DFT results

orthorhombic cesium calcium iodide by r²SCAN → magnetic moment 0.00 μB per atom
Cu2O, doped with 10^18 cm⁻³ Na, grown at 875 °C with anion share 1 and 10^0 bar of hydrogen, annealed at 600 °C by our DFT code (r2SCAN) (remark: hydrogen from H2 or its compound with the anion, whichever gives it the lower chemical potential) → acceptor ionization energy 0.145 eV, log10 of the compensating charge density in cm⁻³ 16.07
thallium zirconium bromide (Tl2ZrBr6) (space group No. 128) by HSE06 → theoretical Eg^dir 3.68 eV
(001)-oriented NiAcBC surface (space group No. 129) by RPBE → DFT (RPBE) adsorption energy for N* -0.99 eV, DFT (RPBE) adsorption energy for O* -0.60 eV, DFT-RPBE ΔΔE_ads(N − O) -0.39 eV
ScIrIn (space group Pnma) by r²SCAN → mass density 10.06 g cm⁻³, energy above the convex hull of competing phases 54 meV per atom, cohesive energy of the solid 5.24 eV per atom, electronic DOS g(EF) 0.51 per eV per atom
calcium gold germanide (CaAuGe) (space group No. 62) by r²SCAN → mass density 8.15 g cm⁻³, energy above the convex hull of competing phases 35 meV per atom, cohesive energy of the solid 3.88 eV per atom, electronic DOS g(EF) 0.43 per eV per atom
lanthanum scandium silicide (LaScSi) (space group No. 129) by PBE → largest local moment 0.28 Bohr magnetons, saturation magnetic polarisation Js 0.18 T, magnitude of the spin polarization at the Fermi level 13 %, magnetic energy difference ΔE = E_other − EFM (lowest-energy other order) 4 meV per magnetic atom
scandium rhodium arsenide (ScRhAs) (space group No. 189) by PBE → magnetic moment 0.00 μB per atom
Cu/Ir(111) surface (T = 250 °C, p = 100 Pa) by RPBE (remark: counted from water less hydrogen) → energy of O* 0.74 eV
chromium platinum phosphide (CrPt5P) (space group No. 123) by r²SCAN → magnetic moment 0.49 μB per atom
Cu3PS4 (space group Pmn21) by r2SCAN+rVV10 → E_f -0.38 eV per atom
TcCoAl4 (space group P4/mmm) by r²SCAN → volume 13.6 Å³/atom
Mg-Rh-Sn compound MgRh2Sn3 (space group No. 160) by r²SCAN → E_f -0.46 eV per atom
Mn(difluoropyrazine)[Pt(CN)4] at +0.9% strain by our DFT code (PBE-D4) → SO2 binding strength 64.7 kJ mol⁻¹, CO2 binding strength 35.2 kJ mol⁻¹, pore limiting diameter 4.1 angstrom, porosity φ 53.6 %
yttrium nickel silicide (YNi2Si2) (space group No. 139), (103) surface, spin polarization neglected by r²SCAN → surface energy σ 1.58 J m⁻²
Sn in Cu at 200 °C and +0.8 GPa by our DFT code (LDA) (remark: positive pressure is hydrostatic tension) → solute relaxation volume 10.2 Å3, jump-rate prefactor 3.41 THz, solute diffusion activation energy 1.75 eV, solute diffusion coefficient as log₁₀ D (D in cm²/s) -20.67
Sr-doped Ga22In14N36 layer with a thickness of 20 nm by VASP (PBE+U) → defect level above the VBM 0.7606 eV, electron capture barrier height 0.313 eV, common logarithm of the Shockley–Read–Hall recombination lifetime -6.02 s, common logarithm of the IQE at 10 amperes per square centimeter 1.91 %
Er-Tm-Ir compound ErTmIr2 (space group No. 225) by r²SCAN (remark: 4f moments left out; the magnetic order is undecided) → largest local moment 0.19 Bohr magnetons, saturation magnetic polarisation Js 0.00 T, magnitude of the spin polarization at the Fermi level 0.0 %, magnetic energy difference ΔE = E_other − EFM (lowest-energy other order) -3.5 meV per magnetic atom
Ce-Rh-In compound CeRh2In (space group No. 225) by PBE → theoretical E_gap 0.00 eV
Tl2CuAlCl6 (space group R3) by r2SCAN+rVV10 → theoretical E_gap 2.32 eV
Li-Mg-Pd compound LiMgPd (space group No. 65), (010) surface, terminated at a different atomic plane by r²SCAN → surface energy σ 1.07 J m⁻²
Y2PI2 (space group No. 166) by rev-vdW-DF2 → volume 30.2 Å³/atom
barium copper arsenide (BaCuAs) (space group No. 194) by r²SCAN → theoretical E_gap 0.00 eV
Cl-Si(O)(O)-S-Si-Cl dimer model (applied strain: +0.5%) by PBE → ΔE(strain + steric) 1.76 eV per dimer, E_ion 5.72 eV